Calculated properties

| Formula | Symmetry | Theory | Result |
|---|---|---|---|
| Cu2HgSiSe3S | Cm | PBEsol | GH 26.23 GPa; VRH Young's modulus 70.22 GPa; ω_max(Γ) of the simulation cell 454.3 1/cm; E_mix (ref. Cu2HgSiS4 and Cu2HgSiSe4, both I-42m) 2.722 meV atom⁻¹; ν_VRH 0.338; longitudinal acoustic velocity (polycrystalline average) 4.186 km s⁻¹ |
| trigonal NaLiGeF6 | P312 | PET-MAD-S 1.6 (machine-learned potential) | GH 23.20 GPa; VRH Young's modulus 58.09 GPa; C11 83.32 GPa; C12 29.55 GPa; C13 21.34 GPa; C33 52.06 GPa |
| monoclinic Rb2SrSn2Se4 | C2/m | PBEsol | GH 10.87 GPa; VRH Young's modulus 27.97 GPa; ν_VRH 0.286; longitudinal acoustic velocity (polycrystalline average) 2.791 km s⁻¹; shear sound speed (polycrystalline) 1.527 km s⁻¹; ΘD (elastic) 159.5 K |
| tetragonal ordered K0.5Na0.5GaSi | P4mm | PET-OMat-S (machine-learned potential) | GH 12.15 GPa; VRH Young's modulus 31.63 GPa; C11 48.34 GPa; C12 27.42 GPa; C13 16.38 GPa; C33 32.58 GPa |
| rhombohedral ordered In0.75Al0.25P0.75Sb0.25 | R3m | PET-OMAD-S (machine-learned potential) | GH 27.65 GPa; VRH Young's modulus 72.00 GPa; C11 102.0 GPa; C12 40.20 GPa; C13 37.33 GPa; C33 111.7 GPa |
| cubic RbNa2As | Fm-3m | SevenNet-l3i5 (machine-learned potential) | GH 6.83 GPa; VRH Young's modulus 18.59 GPa; C11 35.03 GPa; C12 15.90 GPa; C44 5.44 GPa; ν_VRH 0.361 |
| Ca2GeSiN4 | I-4 | MACE-MPA-0+D3(BJ) (machine-learned potential) | GH 62.43 GPa; VRH Young's modulus 161.9 GPa; C11 317.8 GPa; C12 66.30 GPa; C13 99.93 GPa; C33 127.3 GPa |
| monoclinic Al3P2As | C2/m | PET-OMAD-S (machine-learned potential) | GH 35.04 GPa; VRH Young's modulus 90.01 GPa; ν_VRH 0.284; Vickers hardness (empirical model) 5.292 GPa; longitudinal acoustic velocity (polycrystalline average) 6.497 km s⁻¹; shear sound speed (polycrystalline) 3.567 km s⁻¹ |